Simulation summary

low-density non-crystalline InGaZnO4 (mass density 5.24 g/cm³), H atom (neighbours Zn at 1.66 Å (which has 3 O), In at 1.97 Å (4 O); nearest O at 2.55 and 2.59 Å) at an O vacancy holding one H (charge 0; as H on metal; the missing O was bonded to 1 Ga and 2 Zn; nearest metals Ga at 1.7 Å, Zn at 1.8 Å, Zn at 1.8 Å, In at 3.1 Å and Zn at 3.5 Å) by LAK on r²SCAN geometries (remark: a learned potential made the glass; it may ionize in a larger cell; this form is never the stable one in HSE06) => s-orbital spin population in the atom's PAW sphere 0.024 electrons